At the Meep, on r²SCAN level, HfZr3N4 in R-3m shows a wire-grid extinction ratio (ER) at λ = 365 nm of 0.0 dB and a 365 nm transmittance as a wire-grid polarizer of 38 %.